Computed values

crystal, symmetry, theory, result
monoclinic Sr3AtO7, "Cm, #8", HSE06 hybrid DFT, maximum absolute site-projected moment within O spheres 0.85 μ_B
KCrO2, P63/mmc, HSE06 hybrid DFT, maximum absolute site-projected moment within Cr spheres 2.50 μ_B
trigonal Rb3Zn2NiF9, "P-3m1, #164", HSE06 hybrid DFT, maximum absolute site-projected moment within Ni spheres 1.77 μ_B
triclinic KHgMn2Cl8, "P-1, #2", HSE06 hybrid DFT, maximum absolute site-projected moment within Mn spheres 4.15 μ_B
Li3Co(CO3)(PO4), P21/m, HSE06 hybrid DFT, maximum absolute site-projected moment within Co spheres 2.61 μ_B
monoclinic Cs2Ni2PaS4, "C2/m, #12", HSE06 hybrid DFT, maximum absolute site-projected moment within Ni spheres 0.62 μ_B
triclinic Ba2Cu2F7, "P-1, #2", HSE06 hybrid DFT, maximum absolute site-projected moment within Cu spheres 0.42 μ_B
monoclinic Ag2NiBr6, "P21/c, #14", HSE06 hybrid DFT, maximum absolute site-projected moment within Ni spheres 1.63 μ_B; maximum absolute site-projected moment within Ag spheres 0.26 μ_B; maximum absolute site-projected moment within Br spheres 0.17 μ_B
monoclinic CdFe2I8, "C2/m, #12", HSE06 hybrid DFT, maximum absolute site-projected moment within Fe spheres 3.86 μ_B; maximum absolute site-projected moment within I spheres 0.15 μ_B
rhombohedral Cs2HgWCl6, "R-3m, #166", HSE06 hybrid DFT, maximum absolute site-projected moment within W spheres 1.23 μ_B
AgTeO4, C2/c, HSE06 hybrid DFT, maximum absolute site-projected moment within Ag spheres 0.49 μ_B
tetragonal MgInVO4, "P41, #76", HSE06 hybrid DFT, maximum absolute site-projected moment within V spheres 1.56 μ_B